Simulation summary

zinc silicate phase II by MPB, on r2SCAN with the gap of HSE06 → smallest centre-to-centre separation of a waveguide pair at λ = 1550 nm 3776 nm
AgBSe2 (space group I-42d, tetragonal) by MPB, on r2SCAN+rVV10 with the gap of HSE06 → smallest centre-to-centre separation of a waveguide pair at λ = 1550 nm 1320 nm
beta-lithium phosphate by MPB, on r2SCAN with the gap of HSE06 → smallest centre-to-centre separation of a waveguide pair at λ = 1550 nm 6367 nm
Al2CTe (space group I-42d, tetragonal) by MPB, on r2SCAN with the gap of HSE06 → smallest centre-to-centre separation of a waveguide pair at λ = 1550 nm 1270 nm